Calculated properties

Cu3Au-type Ni3Sn, vanadium substitutional on Sn, 1/8 substitution
functional: LDA
density of states within about 0.4 eV of the Fermi level: 0.624 states/eV per atom

CaMg3Al8 (#156), Ga substitutional on Al (site 4 of 4), 1/24 substitution
functional: PBEsol
density of states within about 0.4 eV of the Fermi level: 0.434 states/eV per atom

ordered Ba2.5Sr0.5Mg2 (#123), Y substitutional on Ba (4-fold site), 1/20 substitution
functional: HSE03
density of states within about 0.4 eV of the Fermi level: 0.946 states/eV per atom

HfTi3Cr3N7 (#160)
functional: PBEsol
density of states within about 0.4 eV of the Fermi level: 0.457 states/eV per atom
spin polarisation near the Fermi level: 14.91 %
largest spin moment on one atom: 2.091 μB

Ta2Mo (#139), neutral antisite Ta on the Mo sublattice, simulation box of 27 atoms
functional: r2SCAN
density of states within about 0.4 eV of the Fermi level: 0.947 states/eV per atom

G-phase MnAl12
functional: LDA
density of states within about 0.4 eV of the Fermi level: 0.302 states/eV per atom

Ti3TaC3 (#63)
functional: HSE06
density of states within about 0.4 eV of the Fermi level: 0.278 states/eV per atom

CoNiInSb (Pmma), neutral Co-on-Sb antisite, 32-atom cell
functional: r2SCAN
density of states within about 0.4 eV of the Fermi level: 0.581 states/eV per atom
spin polarisation near the Fermi level: -21.76 %
net spin moment of the cell: 11.87 μB
largest spin moment on one atom: 2.246 μB

Sc2Cu2Bi (P4/mbm)
functional: vdW-DF-cx
density of states within about 0.4 eV of the Fermi level: 0.584 states/eV per atom

Zr2Si (#140), Co substitutional on Si, 1/8 substitution
functional: rVV10
density of states within about 0.4 eV of the Fermi level: 0.815 states/eV per atom

HfZrMoIr (#216)
functional: r2SCAN
density of states within about 0.4 eV of the Fermi level: 0.754 states/eV per atom

CaLa3Te4 (Cmmm)
functional: LDA
density of states within about 0.4 eV of the Fermi level: 0.491 states/eV per atom

NbW3S3Se5 (#156), neutral antisite Nb on the W sublattice (site 3 of 3), simulation box of 36 atoms
functional: r²SCAN+rVV10
density of states within about 0.4 eV of the Fermi level: 0.335 states/eV per atom

Mg2FeCo3 (#166), Ga substitutional on Co, 1/12 substitution
functional: PBEsol
density of states within about 0.4 eV of the Fermi level: 1.024 states/eV per atom
spin polarisation near the Fermi level: -39.77 %
largest spin moment on one atom: 2.289 μB

V2CrCo (#123), neutral vacancy on the Cr sublattice, simulation box of 32 atoms
functional: BEEF-vdW
density of states within about 0.4 eV of the Fermi level: 1.034 states/eV per atom
spin polarisation near the Fermi level: 23.12 %
net spin moment of the cell: 7.719 μB
largest spin moment on one atom: 1.013 μB

ScRhPtZn (F-43m), neutral Rh-on-Pt antisite, 32-atom cell
functional: SCAN+rVV10
remark: doubtful
density of states within about 0.4 eV of the Fermi level: 0.247 states/eV per atom

ordered Hf0.5Ti0.5N (#166)
functional: HSE06
density of states within about 0.4 eV of the Fermi level: 0.334 states/eV per atom

Ta2TiCr3P3 (#38)
functional: HSE12s
density of states within about 0.4 eV of the Fermi level: 0.202 states/eV per atom

Pd7Cu2 (#162), Zn substitutional on Cu, dopant: Zn, 16.7%
functional: r²SCAN+D3(BJ)-ATM
density of states within about 0.4 eV of the Fermi level: 1.085 states/eV per atom

ordered Hf0.5Zr0.5SeTe (#164), neutral antisite Hf on the Zr sublattice, simulation box of 48 atoms
functional: LDA
density of states within about 0.4 eV of the Fermi level: 0.238 states/eV per atom

Mg2ScZn (#99)
functional: HSE06
density of states within about 0.4 eV of the Fermi level: 0.486 states/eV per atom

TaPd6Zn (#123), neutral vacancy on the Pd sublattice (next to 8 Pd and 4 Zn), simulation box of 32 atoms
functional: PBEsol
density of states within about 0.4 eV of the Fermi level: 0.475 states/eV per atom

ScZrCoZn (#216), Hf substitutional on Zr, dopant: Hf, 25%
functional: WC
density of states within about 0.4 eV of the Fermi level: 0.807 states/eV per atom

InFeGa (#63)
functional: PBEsol
density of states within about 0.4 eV of the Fermi level: 1.009 states/eV per atom
spin polarisation near the Fermi level: -12.88 %
largest spin moment on one atom: 0.169 μB

Ti4GaAlN2 (P-6m2), neutral O interstitial, 32-atom cell
functional: TM
density of states within about 0.4 eV of the Fermi level: 0.416 states/eV per atom

TaTi3C4 (#65), neutral vacancy on the C sublattice (next to 2 Ta and 4 Ti), simulation box of 32 atoms
functional: r2SCAN
density of states within about 0.4 eV of the Fermi level: 0.219 states/eV per atom

Mg2PdAu4Zn (P4/mmm)
functional: r²SCAN+rVV10+SOC
density of states within about 0.4 eV of the Fermi level: 0.292 states/eV per atom

LaPdGa (#187), neutral H interstitial, simulation box of 36 atoms
functional: HSE12s
density of states within about 0.4 eV of the Fermi level: 0.621 states/eV per atom

Sr4AgAu3Bi4 (#215)
functional: BLYP
remark: doubtful
density of states within about 0.4 eV of the Fermi level: 0.185 states/eV per atom

Hf6CN2 (P-31m), neutral H interstitial, 27-atom cell
functional: r²SCAN+SOC
density of states within about 0.4 eV of the Fermi level: 0.592 states/eV per atom

ZrCl, 2D form
functional: r²SCAN+SOC
density of states within about 0.4 eV of the Fermi level: 0.446 states/eV per atom

PtNiCuAl (#47)
functional: PBEsol
density of states within about 0.4 eV of the Fermi level: 0.322 states/eV per atom